Simulation summary

We ran r2SCAN meta-GGA on the (001) surface of Y2IrIn8 [P4/mmm] (ending in 2 In over YIn) and found that its WF is 4.38 eV.
We ran r2SCAN+rVV10 with HSE06 band edges on Ga_Ge in orthorhombic germanium selenide (in the growth limit that most favours this defect) and found that its midgap formation energy is 0.87 eV.
When H_i in barium calcium aluminum arsenide Ba2CaAl2As4 [C2/m] (in the growth limit that most favours this defect) is calculated with r2SCAN+rVV10 with HSE06 band edges, the midgap formation energy is 1.10 eV.
We ran r2SCAN with HSE06 band edges on H_i in strontium pyrovanadate [C2/m] and found that its ZPL energy for hole capture by the 0 charge state is 3.42 eV, its Franck–Condon relaxation energy on hole trapping by the 0 charge state is 0.98 eV, its peak emission energy E_em for hole capture at charge 0 (if radiative) is 2.44 eV and its PL band width W(300 K) for hole capture by the 0 state is 0.71 eV.